zinc-blende InP in F-43m, interstitial Sb, in the lowest form on its migration path by PBEsol (remark: a rival form or path lies close; the same calculation in r2SCAN missed its lab check) → V_rel (q = +1, E_F = VBM) 36.0 Å3, defect relaxation volume in charge state +1 at E_F = E_CBM 48.8 Å3
zircon (ZrSiO4), defect pair of O-site N and Zr-site Y, minimum-energy configuration at every charge state by r²SCAN (remark: the pair may not be bound; not checked against measurements) → V_rel (q = -2, E_F = VBM) 12.5 Å3, defect relaxation volume in charge state -2 at E_F = E_CBM 3.6 Å3, change in formation energy per unit tensile biaxial strain in the (001) plane for charge state -2 with the Fermi level at the valence band maximum -185 meV/%, dE_f/dε for uniaxial stress ∥ [100] (ε > 0 in tension, q = -2, E_F = E_VBM, min. over orientations) -92 meV/%, maximum strain derivative of the defect formation energy over orientations, uniaxial tension along [100], charge state -2, Fermi level at the VBM -86 meV/%
baddeleyite-type HfO2, defect pair of Hf-site Ba and the Cu interstitial, minimum-energy configuration at every charge state by DD-r²SCAN (remark: not checked against measurements) → V_rel (q = 0) 26.6 Å3
zinc-blende GaP in F-43m, Si on P's site, in its lowest form at each charge by r²SCAN (remark: not checked against measurements) → V_rel (q = 0) 4.0 Å3, slope of the defect formation energy versus biaxial strain in the (001) plane (tensile positive) for charge state 0 -25 meV/%, minimum ∂E_form/∂ε over orientations, uniaxial tension along [110] with lateral relaxation, charge state 0 -34 meV/%, strain derivative of the defect formation energy for uniaxial stress along [110] (tensile strain positive), charge state 0, maximum over defect orientations 9 meV/%
α-Al2O3, defect pair of Al-site Ga and Al-site Zr, minimum-energy configuration at every charge state by DD-r²SCAN (remark: not checked against measurements) → V_rel (q = +1, E_F = VBM) 13.2 Å3, defect relaxation volume in charge state +1 at E_F = E_CBM 21.2 Å3, change in formation energy per unit tensile biaxial strain in the (001) plane for charge state +1 with the Fermi level at the valence band maximum -330 meV/%, ∂E_form/∂ε for [100] uniaxial loading with free lateral relaxation, tensile strain positive, charge +1, Fermi energy at the VBM -116 meV/%
RuO2 in P4_2/mnm, P bound to the O vacancy, 3-fold O-coordinated P, matrix Ru moved away from the lattice positions by r²SCAN (remark: run without spin, though r2SCAN would give the crystal moments; rough, from a coarse k-mesh) → V_rel 6.1 Å3
zinc-blende ZnS in F-43m, N on S's site next to a vacancy of S, in the lowest form on its migration path by r²SCAN (remark: not checked against measurements) → V_rel (q = +1, E_F = VBM) -1.7 Å3, defect relaxation volume in charge state +1 at E_F = E_CBM 7.6 Å3
HfZrO4 in Pc, defect pair of Hf-site Al and Hf-site Si, atomically ordered alloy, global-minimum geometry for each charge state q by r²SCAN (remark: not checked against measurements) → V_rel (q = -1, E_F = VBM) 1.6 Å3, defect relaxation volume in charge state -1 at E_F = E_CBM -0.5 Å3, change in formation energy per unit tensile biaxial strain in the (001) plane for charge state -1 with the Fermi level at the valence band maximum -101 meV/%, ∂E_form/∂ε for [100] uniaxial loading with free lateral relaxation, tensile strain positive, charge -1, Fermi energy at the VBM -84 meV/%
VN in P-6m2, Cl migration by the interstitial mechanism, at rest Cl takes a site of N and pushes that atom out, at the highest saddle for diffusion along [001], Cl next to 2 N and 3 V, host N displaced off the lattice sites by r²SCAN (remark: rough, from a coarse k-mesh) → V_rel 23.8 Å3
diamond cubic Si in Fd-3m, S on Si's site next to interstitial Cl, in its lowest form at each charge by HSE06 → V_rel (q = +1, E_F = VBM) 17.4 Å3, defect relaxation volume in charge state +1 at E_F = E_CBM 14.5 Å3, min. slope of formation energy vs. (001) biaxial tensile strain across orientational variants of the defect, q = +1, E_F = VBM -146 meV/%, (dE_f/dε_∥)_max over orientations, (001) biaxial strain, tension positive, q = +1, E_F = E_VBM -127 meV/%, dE_f/dε for uniaxial stress ∥ [110] (ε > 0 in tension, q = +1, E_F = E_VBM, min. over orientations) -185 meV/%, maximum strain derivative of the defect formation energy over orientations, uniaxial tension along [110], charge state +1, Fermi level at the VBM 49 meV/%
GaAs, Ga-site Ni, minimum-energy configuration at every charge state by HSE06 → V_rel (q = -1, E_F = VBM) -3.9 Å3, defect relaxation volume in charge state -1 at E_F = E_CBM -22.7 Å3, change in formation energy per unit tensile biaxial strain in the (001) plane for charge state -1 with the Fermi level at the valence band maximum 20 meV/%, dE_f/dε for uniaxial stress ∥ [110] (ε > 0 in tension, q = -1, E_F = E_VBM, min. over orientations) -4 meV/%, maximum strain derivative of the defect formation energy over orientations, uniaxial tension along [110], charge state -1, Fermi level at the VBM 24 meV/%
monoclinic ZrO2 in P21/c, Mg on Zr's site next to Nb on Zr's site, in its lowest form at each charge by r²SCAN (remark: not checked against measurements) → V_rel (q = -2, E_F = VBM) 0.0 Å3, defect relaxation volume in charge state -2 at E_F = E_CBM -0.2 Å3
ZnO, O-site Te, minimum-energy configuration at every charge state by r²SCAN (remark: not checked against measurements) → V_rel (q = 0) 21.1 Å3, slope of the defect formation energy versus biaxial strain in the (001) plane (tensile positive) for charge state 0 -193 meV/%, dE_f/dε (uniaxial stress ∥ [100], tensile ε > 0, q = 0) -51 meV/%
C-type Y2O3, defect pair of Y-site Ge and the H interstitial, minimum-energy configuration at every charge state by DD-r²SCAN (remark: not checked against measurements) → V_rel (q = 0) 7.1 Å3, min. slope of formation energy vs. (001) biaxial tensile strain across orientational variants of the defect, charge 0 -100 meV/%, largest (most positive or least negative) strain derivative of the formation energy among defect orientations, (001) biaxial tension, q = 0 -14 meV/%, minimum ∂E_form/∂ε over orientations, uniaxial tension along [110] with lateral relaxation, charge state 0 -44 meV/%, strain derivative of the defect formation energy for uniaxial stress along [110] (tensile strain positive), charge state 0, maximum over defect orientations 11 meV/%
C in Fd-3m, Sn-vacancy complex, minimum-energy configuration at every charge state by DD-r²SCAN → V_rel (q = -1, E_F = VBM) 10.8 Å3, defect relaxation volume in charge state -1 at E_F = E_CBM 9.9 Å3, min. slope of formation energy vs. (001) biaxial tensile strain across orientational variants of the defect, q = -1, E_F = VBM -593 meV/%, (dE_f/dε_∥)_max over orientations, (001) biaxial strain, tension positive, q = -1, E_F = E_VBM -549 meV/%, dE_f/dε for uniaxial stress ∥ [110] (ε > 0 in tension, q = -1, E_F = E_VBM, min. over orientations) -468 meV/%, maximum strain derivative of the defect formation energy over orientations, uniaxial tension along [110], charge state -1, Fermi level at the VBM -119 meV/%
HfSiO4 in I4_1/amd, defect pair of Si-site Al and Si-site Al, minimum-energy configuration at every charge state by HSE06 (remark: not checked against measurements) → V_rel (q = 0) 8.5 Å3, slope of the defect formation energy versus biaxial strain in the (001) plane (tensile positive) for charge state 0 -30 meV/%, minimum ∂E_form/∂ε over orientations, uniaxial tension along [100] with lateral relaxation, charge state 0 -34 meV/%, strain derivative of the defect formation energy for uniaxial stress along [100] (tensile strain positive), charge state 0, maximum over defect orientations 5 meV/%
GaN, defect pair of Ga-site Mn and N-site O, minimum-energy configuration at every charge state by DD-r²SCAN (remark: the pair may not be bound; not checked against measurements) → V_rel (q = +2, E_F = VBM) 1.6 Å3, defect relaxation volume in charge state +2 at E_F = E_CBM 13.7 Å3, change in formation energy per unit tensile biaxial strain in the (001) plane for charge state +2 with the Fermi level at the valence band maximum -129 meV/%, dE_f/dε for uniaxial stress ∥ [100] (ε > 0 in tension, q = +2, E_F = E_VBM, min. over orientations) -63 meV/%, maximum strain derivative of the defect formation energy over orientations, uniaxial tension along [100], charge state +2, Fermi level at the VBM -5 meV/%
NiSi2 in Fm-3m, migration of the Si vacancy, host-atom diffusion by r²SCAN → relaxation volume Ω_rel of the lowest-energy state -9.2 Å3, V_rel (saddle point) -6.5 Å3
cubic Sc2O3 in Ia-3, F on O's site next to F on O's site, in its lowest form at each charge by HSE06 (remark: not checked against measurements) → V_rel (q = -1, E_F = VBM) 7.7 Å3, defect relaxation volume in charge state -1 at E_F = E_CBM 6.4 Å3
wurtzite AlN in P63mc, Mg on Al's site next to Y on Al's site, in its lowest form at each charge by HSE06 (remark: not checked against measurements) → V_rel (q = +1, E_F = VBM) 16.8 Å3, defect relaxation volume in charge state +1 at E_F = E_CBM 23.8 Å3, change in formation energy per unit tensile biaxial strain in the (001) plane for charge state +1 with the Fermi level at the valence band maximum -331 meV/%, dE_f/dε for uniaxial stress ∥ [100] (ε > 0 in tension, q = +1, E_F = E_VBM, min. over orientations) -134 meV/%, maximum strain derivative of the defect formation energy over orientations, uniaxial tension along [100], charge state +1, Fermi level at the VBM -97 meV/%
AuAl in P2_1/m, rearranged defect that replaces one Au with N, unit cell angle β = 92° by r²SCAN → ΔV_rel, 240-site supercell -3.8 Å3, shortest defect–Al distance 1.86 Å, net atomic charge of the N defect atom from Bader analysis -2.54 e
bixbyite In2O3, defect pair of In-site Zr and a native O interstitial, minimum-energy configuration at every charge state by DD-r²SCAN (remark: the pair may not be bound; not checked against measurements) → V_rel (q = +2, E_F = VBM) 10.2 Å3, defect relaxation volume in charge state +2 at E_F = E_CBM 21.5 Å3
α-quartz GeO2 in P3_121, Ti interstitial, ground-state configuration along the migration path by r²SCAN (remark: not checked against measurements) → V_rel (q = +2, E_F = VBM) 18.5 Å3, defect relaxation volume in charge state +2 at E_F = E_CBM 31.8 Å3
alpha-quartz SiO2 in P3221, B on Si's site next to Sn on Si's site, in its lowest form at each charge by DD-r²SCAN (remark: not checked against measurements) → V_rel (q = 0) -0.9 Å3
ZnSe, selenium divacancy, minimum-energy configuration at every charge state by DD-r²SCAN (remark: not checked against measurements) → V_rel (q = +2, E_F = VBM) 7.0 Å3, defect relaxation volume in charge state +2 at E_F = E_CBM 29.4 Å3, min. slope of formation energy vs. (001) biaxial tensile strain across orientational variants of the defect, q = +2, E_F = VBM -67 meV/%, (dE_f/dε_∥)_max over orientations, (001) biaxial strain, tension positive, q = +2, E_F = E_VBM 20 meV/%, dE_f/dε for uniaxial stress ∥ [110] (ε > 0 in tension, q = +2, E_F = E_VBM, min. over orientations) -37 meV/%, maximum strain derivative of the defect formation energy over orientations, uniaxial tension along [110], charge state +2, Fermi level at the VBM 48 meV/%
beta-Ga2O3 in C2/m, defect pair of O-site N and a native Ga interstitial, minimum-energy configuration at every charge state by r²SCAN (remark: not checked against measurements) → V_rel (q = 0) 21.6 Å3, slope of the defect formation energy versus biaxial strain in the (001) plane (tensile positive) for charge state 0 -271 meV/%, dE_f/dε (uniaxial stress ∥ [100], tensile ε > 0, q = 0) -62 meV/%
4H-SiC in P6_3mc, defect pair of Si-site Be and Si-site vanadium, minimum-energy configuration at every charge state by HSE06 (remark: not checked against measurements) → V_rel (q = -2, E_F = VBM) 2.9 Å3, defect relaxation volume in charge state -2 at E_F = E_CBM 2.2 Å3, change in formation energy per unit tensile biaxial strain in the (001) plane for charge state -2 with the Fermi level at the valence band maximum -72 meV/%, dE_f/dε for uniaxial stress ∥ [100] (ε > 0 in tension, q = -2, E_F = E_VBM, min. over orientations) -34 meV/%, maximum strain derivative of the defect formation energy over orientations, uniaxial tension along [100], charge state -2, Fermi level at the VBM -26 meV/%
MgO, defect pair of O-site F and Mg-site Li, minimum-energy configuration at every charge state by DD-r²SCAN (remark: not checked against measurements) → V_rel (q = 0) 0.0 Å3, min. slope of formation energy vs. (001) biaxial tensile strain across orientational variants of the defect, charge 0 -8 meV/%, largest (most positive or least negative) strain derivative of the formation energy among defect orientations, (001) biaxial tension, q = 0 4 meV/%, minimum ∂E_form/∂ε over orientations, uniaxial tension along [110] with lateral relaxation, charge state 0 -4 meV/%, strain derivative of the defect formation energy for uniaxial stress along [110] (tensile strain positive), charge state 0, maximum over defect orientations 2 meV/%
V2N in P-31m, B bound to the N vacancy, energetically preferred N site, 6 V in the coordination shell of B by r²SCAN (remark: rough, from a coarse k-mesh) → V_rel 3.1 Å3
AuAl2 in Fm-3m, Ar interstitial, a further low-energy defect structure, host Al dislodged to an off-lattice position by Ar taking its site, 4 Au and 7 Al around the Ar atom, which lies 0.39 Å from the closest ideal Al site by r²SCAN (remark: rough, from a coarse k-mesh) → V_rel 22.7 Å3
ZrB2 in P6/mmm, C bound to the B vacancy, C adjacent to 3 B by r²SCAN (remark: rough, from a coarse k-mesh) → V_rel -2.6 Å3